formula  symmetry  case  method  remark  isotropic ⁹¹Zr hyperfine coupling a [MHz]
baddeleyite (zirconium dioxide)  -  chlorine-calcium pair (Cl_{O}–Ca_{Zr}), charge -2, spin 1/2, on the O site with 3 Zr at a mean 2.09 Å, about C1 symmetry, nucleus: Zr with 7 O at 2.06 to 2.29 Å, 5.56 Å from the atom with the most spin  DD-PBE0 on HSE06 geometries  hardly checked against measurements for such a metal; much of the isotropic part may be the PAW potential's error; the isotropic part is numerically unsure by about 3 MHz; the orbital term is left out, and may be large; the isotropic part lacks core polarization  -5.48
zirconium silicate  I4_1/amd  vacancy-lanthanum pair (v_{O}–La_{Zr}), charge -2, spin 1/2, about Cs symmetry, nucleus: Zr with 7 O at 2.13 to 2.32 Å, with the most spin  DD-PBE0 on HSE06 geometries  hardly checked against measurements for such a metal; much of the isotropic part may be the PAW potential's error; the isotropic part is numerically unsure by about 3 MHz; the orbital term is left out, and may be large; the isotropic part lacks core polarization  10.8
HZO  Pc  nitrogen-aluminum pair (N_{O}–Al_{Zr}), polar orthorhombic phase, Hf and Zr in alternate (001) planes, charge +3, spin 1/2, on the O site with 1 Hf and 2 Zr at a mean 2.11 Å, about C1 symmetry, nucleus: Zr with 7 O at 2.09 to 2.30 Å, 3.01 Å from the atom with the most spin  DD-PBE0 on HSE06 geometries  the isotropic part is numerically unsure by about 3 MHz; the isotropic part lacks core polarization  -3.99